First-principles data

At the GFN1-xTB (tight binding) level, In6P5As in C222 shows an atomic volume of 26.8 Å^3/atom.
According to GGA-PBEsol, In₃Ga₂Al₂P₇ in R3m, no. 160 (remark: without LO-TO splitting) has a highest Γ-point phonon frequency of 454 cm-1.
At the HSE level, In₂GaAlSbAs₂P in Cm, no. 8 shows a computed electronic band gap of 0.67 eV.
According to GGA-PBEsol, Ba₂Fe₂Rh₂BiAs₃ in C2, no. 5 has a lowest ω_opt(Γ) (< 0 if imaginary) of 58.95 cm-1.